## Mg2Cd2Zn2Se5S in C2
LDA results
electron effective mass: 0.12 mₑ

## Mg₂AgGaS₄ in #121
LAK results
electron effective mass: 0.27 mₑ

## hafnium(IV) sulfide in #166
r²SCAN+D3(BJ) results
electron effective mass: 0.47 mₑ

## Pb₂SnSeTe₂ in #156
r²SCAN results
remark: doubtful
electron effective mass: 0.14 mₑ

## RbK₂Nb₃O₉ in #156
r²SCAN results
electron effective mass: 0.88 mₑ

## ZnSiP2 in Fdd2
HSE results
electron effective mass: 0.33 mₑ
experimental value: ZnSiP2 (I-42d): electron mass = 0.11 m_e

## HfZrSn₂S₈ in #10
r²SCAN+D3(BJ) results
electron effective mass: 0.41 mₑ

## InGa₅Te₃Se₃ in #8
r²SCAN+D3(BJ) results
electron effective mass: 0.27 mₑ

## Ca₄N₂BrI in #166
rev-vdW-DF2 results
remark: doubtful
electron effective mass: 0.67 mₑ

## KTlI2 in C2/m
GGA-PBEsol results
remark: doubtful: it relaxed to a cell whose proportions differ from the given one's by over 8%
electron effective mass: 0.39 mₑ

## CoSI in #12, 2D slab, 2-layer slab
rev-vdW-DF2 results
remark: doubtful
electron effective mass: 0.41 mₑ

## Ba₃SrMg₂Si₄O₁₄ in #8
r²SCAN results
electron effective mass: 0.47 mₑ

## BeZnS₂ in #31
r²SCAN results
electron effective mass: 0.40 mₑ

## Cd₂Ga₈P₈SeS in #6
GGA-PBEsol results
electron effective mass: 0.11 mₑ

## Ca2AgAu3Ge2S8 in P2
r²SCAN results
electron effective mass: 0.33 mₑ

## SrPb₅Te₆ in #162
mBJ results
electron effective mass: 0.21 mₑ